Task: estimate the r2SCAN with HSE06 band edges result for Sc₃Si₅ on a Si(110) substrate, with C segregated at the interface (remark: this method failed its lab check).
Answer: Ec − EF at the interface 0.62 eV and EF − Ev at the interface 0.50 eV